Computed values

Compound & Symmetry & System & Theory & Remark & Maximum displacement of a host atom from its unrelaxed position [Å] \\
\hline
Li2In2SiS6 & Cc, no. 9 & neutral S vacancy (site 6 of 6), periodic cell with 44 atoms & hybrid DFT (HSE06) & - & 0.518 \\
Co3Se4O10Cl2 & C2/m, no. 12 & neutral O vacancy (site 2 of 3), periodic cell with 38 atoms & DFT (r2SCAN) & - & 0.466 \\
Cs2KInBr4 & P2/m, no. 10 & neutral K self-interstitial, periodic cell with 32 atoms & DFT-PBEsol & - & 1.362 \\
Zr6CoAs2 & P31m, no. 157 & neutral Zr self-interstitial, periodic cell with 27 atoms & DFT (r2SCAN) & - & 1.362 \\
NbSnPtS6 & P3m1 & neutral Sn interstitial, 36-atom cell & r2SCAN+rVV10 & - & 0.601 \\
BaHSI & P63mc, no. 186 & neutral O interstitial, periodic cell with 32 atoms & hybrid DFT (HSE06) & - & 0.682 \\
Ca5TaN4F2 & Amm2, no. 38 & neutral N vacancy (4-fold site), periodic cell with 36 atoms & DFT (r2SCAN) & - & 0.338 \\
ordered Ta0.5Nb0.5Sn2 & I4/mcm, no. 140 & neutral Sn vacancy, periodic cell with 24 atoms & DFT (r2SCAN) & - & 0.907 \\
CuAlF6 & R-3, no. 148 & neutral H interstitial, periodic cell with 32 atoms & DFT (r2SCAN) & - & 0.258 \\
SrIrRhO6 & P312, no. 149 & neutral Sr self-interstitial, periodic cell with 27 atoms & DFT (r2SCAN) & - & 1.694 \\
MgTiCu4In2 & P4/mmm, no. 123 & neutral In-on-Cu antisite defect, periodic cell with 32 atoms & DFT (r2SCAN) & - & 0.193 \\
Hf5NbN6 & P-6m2, no. 187 & neutral H interstitial, periodic cell with 48 atoms & DFT (r2SCAN) & - & 0.061 \\
FrZnAs & P63/mmc, no. 194 & neutral Li interstitial, periodic cell with 24 atoms & DFT (r2SCAN) & - & 0.804 \\
TaAs2 & C2/m & neutral P interstitial, 36-atom cell & DFT (r2SCAN) & - & 0.278 \\
ordered Rb0.8K0.2H & R-3m, no. 166 & neutral K self-interstitial, periodic cell with 40 atoms & DFT (r2SCAN) & - & 0.822 \\
SnSi2 & P2/m, no. 10 & neutral H interstitial, periodic cell with 24 atoms & DFT (r2SCAN) & - & 0.634 \\
BaAlGeF & P4/nmm, no. 129 & neutral Ba self-interstitial, periodic cell with 32 atoms & DFT (r2SCAN) & - & 1.798 \\
PtPd5 & C2/m, no. 12 & neutral N interstitial, periodic cell with 36 atoms & DFT (r2SCAN) & - & 0.253 \\
Fr4TlF5 & I4, no. 79 & neutral F vacancy (5-fold site), periodic cell with 40 atoms & hybrid DFT (HSE06) & - & 0.242 \\
Zr3Nb2N5 & C2/m & neutral H interstitial, 30-atom cell & DFT (r2SCAN) & - & 0.160 \\
LaMnSbO6 & P312, no. 149 & neutral O self-interstitial, periodic cell with 27 atoms & DFT-PBEsol & - & 0.307 \\
ordered Sr0.5Ca0.5Ga2O4 & Imm2, no. 44 & neutral Sr self-interstitial, periodic cell with 28 atoms & hybrid DFT (HSE06) & - & 2.440 \\
SrMgPd5P2 & P4/mmm, no. 123 & neutral Mg self-interstitial, periodic cell with 36 atoms & DFT (r2SCAN) & - & 1.154 \\
Ca8Pt5Au & I-4 & neutral Ca vacancy (site 1 of 2), 28-atom cell & DFT (r2SCAN) & - & 1.026 \\
ordered PdIn0.75Al0.25 & R3, no. 146 & neutral N interstitial, periodic cell with 32 atoms & DFT (r2SCAN) & - & 0.399 \\
YScO3 & R-3, no. 148 & neutral Sc self-interstitial, periodic cell with 40 atoms & DFT (r2SCAN) & - & 0.353 \\
HgZn4S3Te2 & Cm & neutral Te interstitial, 30-atom cell & DFT-PBEsol & doubtful: the result may have an error that comes from the set-up or the analysis & 2.181 \\
Zr3TiTe8 & C2/m & neutral F interstitial, 24-atom cell & r2SCAN+D3(BJ) & - & 0.407 \\
Ba2PtNi & R3m, no. 160 & neutral H interstitial, periodic cell with 28 atoms & DFT (r2SCAN) & - & 0.100 \\
K2Ag2ZrTe4 & C2, no. 5 & neutral K vacancy, periodic cell with 36 atoms & DFT (r2SCAN) & - & 0.209 \\
ordered W0.5Mo1.5N & P-4m2, no. 115 & neutral N self-interstitial, periodic cell with 24 atoms & DFT (r2SCAN) & - & 0.192 \\
Ba5Ag3 & Fmmm, no. 69 & neutral Ba self-interstitial, periodic cell with 32 atoms & DFT (r2SCAN) & - & 1.592 \\